HfZrO4 (Cmmm, No. 65), Bi at the Zr position | r²SCAN | net atomic charge of Bi from Bader analysis, defect charge state +1: 2.68 e | net atomic charge of Bi from Bader analysis, defect charge state -1: 2.03 e
3C-SiC (F-43m), Bi on C's site | r²SCAN | net atomic charge of Bi from Bader analysis, defect charge state +2: -1.12 e | net atomic charge of Bi from Bader analysis, defect charge state +1: -1.50 e